Compound & Symmetry & System & Functional & Quadrupole interaction constant eQV_zz/h for zirconium-91 [MHz] & Asymmetry parameter of the electric-field-gradient (EFG) tensor & Voronoi spin population of the atom [electrons] & net s-electron spin within the atom's projector augmented-wave sphere [electrons] & Atomic p spin population ρ_p (PAW sphere) [electrons] & d contribution to the site's PAW-sphere spin magnetisation [electrons] \\
\hline
monoclinic ZrO2 & P21/c & La on Zr's site next to a vacancy of O, charge +2, spin 1/2, on the O site with 3 Zr at a mean 2.09 Å, about C1 symmetry, nucleus: Zr with 6 O at 1.98 to 2.15 Å, 2.15 Å from the atom with the most spin & hybrid DFT (HSE06) & 54.1 & 0.32 & -0.024 & -0.003 & -0.001 & -0.018 \\